Simulation summary

r2SCAN with HSE06 band edges gives the Gd5Si3/Si(001) interface, with S segregation (remark: this method failed its lab check; 4f levels left out) an Ec − EF at the interface of 0.18 eV and an EF − Ev at the interface of 0.94 eV.